crystal	symmetry	case	method	binding energy of the lowest singlet exciton by the Bethe-Salpeter equation [eV]	height of the first bright exciton above the lowest singlet [meV]	separation of the lowest singlet from the first that isn't dark [meV]	total oscillator strength of the first bright exciton [per nm³]	best-polarised oscillator strength of the first bright exciton [per nm³]	height of the lowest singlet exciton above the lowest triplet [meV]
Cs2CaMgCl6	Fm-3m	gap: G0W0	the Bethe-Salpeter equation (on r2SCAN's bands)	1.289	357	357	11.59	11.6	170.9